First-principles data

When a substrate-free HfO₂ film with a thickness of 6 cation layers, cut parallel to the (010) plane of the polar Pca21 crystal (polar axis c, 2×1 cell, bare, doped with 2 Gd for Hf and 1 O vacancy per 53 Å² cell, dopants in the outermost cation layer at the face with the higher vacuum level before doping) is calculated with r2SCAN+rVV10 (remark: not checked against measurements), the mean effective coordination number of Gd is 5.0, the mean bond length of Gd is 2.228 Å, the mean Bader charge of Gd is 2.06 e, the shortest distance from Gd to Gd is 3.55 Å, the shortest distance from Gd to O vacancy is 2.05 Å and the mean change in the bond vectors far from the dopants is 0.01 Å.
We ran optB88-vdW//rev-vdW-DF2 on the reaction CCCH2CHC(O)O* → CCCH2CC(O)O* + H* on Ir(100) (remark: not checked against measurements) and found that its reaction energy (each species adsorbed separately) is -0.15 eV.
When a Ga atom (bonded to 3 C, and to O of the surface) of intact adsorbed GaEt3 on a-Al₂O₃ (7.2 F/nm²) (coverage 0.90 per nm²) is calculated with r2SCAN on r2SCAN+rVV10 geometries (remark: one small patch, and a learned potential made the glass; the surface is metastable, as it has a lower form; a bond of the surface opens), the Bader charge of Ga (ground state) is 1.29 e, the Bader charge of Ga (with the core hole, counting its charge) is 1.54 e and the adsorbate's gain of Bader electrons with the core hole (which overstates the charge transfer) is 0.15.
We ran transition-state theory with Eckart tunneling on PBE0-D3(BJ)//ωB97X-D3(BJ) on the gas-phase ligand exchange SiBr(CH3)3 + Al(CH3)3 → Si(CH3)4 + Al(CH3)2Br (remark: not checked against measurements) and found that its log10 of the rate constant in cm³ molecule⁻¹ s⁻¹ (100 °C, high-pressure limit) is -27.9, its log10 of the rate constant in cm³ molecule⁻¹ s⁻¹ (200 °C, high-pressure limit) is -25.2, its log10 of the rate constant in cm³ molecule⁻¹ s⁻¹ (300 °C, high-pressure limit) is -23.5 and its log10 of the rate constant in cm³ molecule⁻¹ s⁻¹ (400 °C, high-pressure limit) is -22.2.
When interstitial Ag in rock-salt PbSe in Fm-3m is calculated with HSE06 + a hydrogenic model with r2SCAN's band mass (remark: a lower state may be missing; spin-orbit coupling matters here, and is left out; less sure for a partly filled d or f shell; this method missed its lab check), the transition level above valence band (+1/0) is 0.72 eV and the transition level below conduction band (+1/0) is 0.00 eV.
When an O atom (in C5HF6O2; bonded to C, and to 2 Y of the surface) of reacted hexafluoroacetylacetone (enol) (split into C5HF6O2 (on Y) and H (on O)) on clean bixbyite Y₂O₃(111) surface (coverage 0.52 per nm²) is calculated with r2SCAN on r2SCAN+rVV10 geometries (remark: other products may be lower; less sure, as electrons probably drifted into a level that the hole pulls down), the Bader charge of O (with the core hole, counting its charge) is -0.75 e and the adsorbate's gain of Bader electrons with the core hole (which overstates the charge transfer) is 0.27.
We ran r2SCAN on β-Ga2O3 (C2/m) with V on 1.67% of the Ga sites (6.3×10²⁰ cm⁻³) (periodic array of neutral dopants, site beside 6 O, at the undoped r2SCAN lattice, no spin-orbit coupling) (remark: not checked against measurements) and found that its shift of the valence band edge on doping (aligned at the host's cores) is -0.006 eV, its spectral weight kept by the valence band edge is 100 %, its share of the valence band edge on V is 0.1 %, its spin splitting of the valence band edge (minority minus majority) is 0.001 eV, its shift of the conduction band edge on doping (aligned at the host's cores) is 0.045 eV and its spectral weight kept by the conduction band edge is 99 %.
We ran PBE0-D3(BJ)//ωB97X-D3(BJ) on the gas-phase protolysis PtH2(CH3)Cp + H2 → PtH3Cp + CH4 (remark: the same calculation in ωB97M-V missed its lab check on transition metals' reaction enthalpies) and found that its reaction enthalpy at 298 K is -85.1 kJ/mol.
When Zr solute atom at the [001] symmetric tilt Σ5 (310) grain boundary in face-centred cubic Rh (one solute atom per 0.91 nm²) is calculated with r2SCAN (remark: only its sign was checked against measurements), the Rice-Wang change in the work of separation per solute atom (negative if embrittling) (solute left where the cleavage finds it) is 0.50 eV and the change in the work of separation per area (solute left where the cleavage finds it) is 0.09 J/m².
We ran r2SCAN on HSE06 geometries on the arsenic-tellurium pair (As(Ga)–Te(As)) in gallium monoarsenide (GaAs) (charge 0, spin 1/2, about C3v symmetry, nucleus: As with 4 Ga at 2.45 to 2.46 Å, 6.15 Å from the atom with the most spin, mean of 6 alike) (remark: the isotropic part lacks core polarization; in a test radical the isotropic part was over 25% off the all-electron value) and found that its isotropic ⁷⁵As hyperfine coupling a is 45.9 MHz and its axial ⁷⁵As hyperfine coupling b (A∥ = a + 2b) is 1.10 MHz.
We ran rev-vdW-DF2 on gaseous Zr(C15H28N3)(NMe2)3 (C15H28N3 has SMILES CN(C)C(=NC1CCCCC1)[N-]C1CCCCC1) (from the crystal with space group P21/c, 4 formula units per primitive cell, hypothetical packing copied from the Ti analogue) and found that its dipole moment is 3.48 D and its mean Zr-N bond length is 2.163 Å.
When the reaction Ni(tmeda)(C2H4)Cl* → Ni(tmeda)Cl* + C2H4* on Ni(111) (tmeda: tetramethylethylenediamine) is calculated with rev-vdW-DF2 (remark: this method missed its lab check; the path may rise further; only an estimate, as no saddle converged; further bonds break past the saddle), the activation barrier from the adsorbed reactant is 0.25 eV.
When the gas-phase dissociative ionization e⁻ + Cu(nacnac)(PF3) → Cu(PF3) + nacnac⁺ (rearranged) + 2 e⁻ (nacnac: N,N'-dimethyl-2,4-pentanediiminato) is calculated with r2SCAN-D4//ωB97X-D3(BJ) (remark: not checked against measurements), the thermochemical threshold energy at 0 K is 9.17 eV.
We ran PBEsol ΔSCF on r2SCAN+rVV10 geometries on a surface Ti atom (bonded to 5 N, and to Cl of the adsorbate; 0.1 Å below the adsorbate-free surface's top heavy atom; one of 2 alike) beside intact adsorbed SiCl2 on clean TiN(100) surface (coverage 0.86 per nm²) (remark: its lab check passed, but had no case like this; its calibration, in a metal, may not carry over) and found that its core-level Ti 2p3/2 binding energy (from the Fermi level, calibrated to one measured line) is 454.76 eV.
When gaseous SeMePh (name: methyl(phenyl)selenium) is calculated with B2GP-PLYP-D3(BJ)//ωB97X-D3(BJ) (remark: not checked against measurements; the ion is at best metastable), the adiabatic electron affinity (the anion is in loosely held pieces) is -0.16 eV and the anion vertical detachment energy (the anion is in loosely held pieces) is 2.37 eV.
We ran r2SCAN+rVV10 on the reaction Si-C + H2S → Si-SH + H-C of one molecule with one Si-C bond in hydrogen-free a-SiOC containing 9 at.% carbon (Si₄₂C₁₀O₆₄ cell) (at one 1.88 Å bond picked as typical, with the attacked Si bonded to 2 O and 2 C, and the leaving C to 4 Si at angles of 87°, 109° and 139° to the bond, at the transition state) (remark: the glass is a bond-switching model) and found that its imaginary wavenumber with the rest of the glass held still is 525 cm-1, its distance from the attacked Si to the leaving C is 2.23 Å, its distance from the attacked Si to the molecule's S is 2.51 Å, its distance from the molecule's S to the transferred H is 1.74 Å and its distance from the leaving C to the transferred H is 1.27 Å.
When solid Lu(hmds)(C10H9)2 (C10H9 has SMILES Cc1cc2cccc[c-]2c1) (molecular crystal, space group P21/c, 4 formula units per primitive cell, hypothetical packing copied from the Gd analogue) is calculated with r2SCAN+rVV10//rev-vdW-DF2 (remark: the same calculation in rev-vdW-DF2 missed its lab check on differences between like compounds), the static sublimation energy (no vibrations) is 152.1 kJ/mol and the sublimation enthalpy at 298 K (estimated as the static energy minus 2RT) is 147.2 kJ/mol.
We ran detailed balance with unit sticking on optB88-vdW//rev-vdW-DF2 on Al(CH₃)Cl₂ adsorbed on the ZrAl₃(110) surface, D0₂₃ structure, Al-terminated (remark: the same calculation in rev-vdW-DF2 missed its lab check on binding energies) and found that its log10 of the desorption rate constant in s⁻¹ (200 °C) is -2.6, its log10 of the desorption rate constant in s⁻¹ (300 °C) is 0.8 and its log10 of the desorption rate constant in s⁻¹ (400 °C) is 3.1.
When an O dangling bond (backed by two Al) near the interface of amorphous Al₂O₃ on monolayer MoS₂ (1.3 Å into the amorphous Al2O3 from interface 1) is calculated with HISS (remark: one site in one model; a metastable level in HSE06; the defect moves or rebonds away from this site; includes a wider rearrangement of the stack; its depth differs with its charge; the same calculation in HSE06 missed its lab check), the transition level above valence band of monolayer MoS2 (+1/0) is 0.92 eV.
We ran r2SCAN+rVV10 on the reaction Si-CH3 + H2S → Si-SH + CH4 of one molecule with one Si-CH3 bond in organosilicate glass (SiCOH) with CH3/Si = 1/3 (Si₃₀C₁₀O₅₅H₃₀ model) (at one 1.84 Å bond picked as typical, with the attacked Si bonded to 3 O and 1 C, and the leaving C to 3 H and 1 Si at angles of 110°, 111° and 111° to the bond, at the transition state) (remark: the glass is a bond-switching model; the saddle has a second imaginary mode) and found that its Bader charge of the attacked Si is 3.12 e, its Bader charge of the leaving C is -0.48 e, its Bader charge of the molecule's S is -0.45 e and its Bader charge of the transferred H is 0.07 e.
We ran r2SCAN-D4/SMD//B3LYP-D4 on the reaction Si(SiH₃)(OH)₂-SiH₃ + OH⁻ (Si-Si cleavage, aqueous, Si cluster model) (1 further explicit water, etchant at 1 mol/L, associative path) (remark: this method missed its lab check; with so few waters the separated reactants lie too high, so the etchant seems too reactive) and found that its Gibbs energy of the product complex relative to the separated reactants (25 °C) is -137.2 kJ/mol.
We ran LAK with a full core hole on r2SCAN geometries on the O atom (of those within 4 Å) whose 1s level changes most at an O vacancy (charge 0) in amorphous In-Zn oxide (In:Zn = 1:2) (remark: such values missed their lab check; a learned potential made the glass; some sites may ionize in a larger cell; some sites aren't minima in HSE06; some sites include a lasting rearrangement of the glass) and found that its onset of the O K-edge absorption (where the cross-section reaches 0.25 Mb, with 1 eV broadening, calibrated to ZnO's measured peak, mean over 26 sites) is 531.40 eV, its onset of the O K-edge absorption (where the cross-section reaches 0.25 Mb, with 1 eV broadening, calibrated to ZnO's measured peak, lowest of 26 sites) is 530.84 eV, its onset of the O K-edge absorption (where the cross-section reaches 0.25 Mb, with 1 eV broadening, calibrated to ZnO's measured peak, highest of 26 sites) is 532.02 eV, its scatter (1σ) of the onset of the O K-edge absorption (over 26 sites) is 0.34 eV, its onset of the O K-edge absorption (where the cross-section reaches 0.25 Mb, with 1 eV broadening, calibrated to ZnO's measured peak, mean over the 8 sites where it's bonded to 2 In and 2 Zn) is 531.21 eV and its onset of the O K-edge absorption (where the cross-section reaches 0.25 Mb, with 1 eV broadening, calibrated to ZnO's measured peak, mean over the 3 sites where it's bonded to 1 In and 2 Zn) is 531.25 eV.
When an O atom (bonded to 2 Ga and 1 Zn; 1.67 Å from the defect) at interstitial H (charge -1; as a hydroxyl; nearest metals Zn at 2.4 Å, Zn at 2.5 Å, Zn at 2.5 Å, Ga at 2.5 Å and Zn at 2.9 Å) in amorphous multicomponent oxide with In, Ga and Zn cations in a mole ratio of 1:1:2 is calculated with r2SCAN (remark: such values missed their lab check; a learned potential made the glass; it may ionize in a larger cell; metals trap two of the electrons, and in HSE06 such forms are almost never as stable as charge +1), the quadrupole coupling C_Q of ¹⁷O is 4.43 MHz and the field-gradient asymmetry η is 0.38.
When the formation of RhH(Me-amd)(CH₃O)(CO)₂ from Rh(Me-amd)(CO)₂ and CH₃OH by gas-phase oxidative addition (Me-amd: N,N'-dimethylacetamidinate) is calculated with r2SCAN-D4//ωB97X-D3(BJ) (remark: the same calculation in ωB97M-V missed its lab check on activation energies), the activation enthalpy at 298 K (from separated reactants, singlet path) is 137.9 kJ/mol.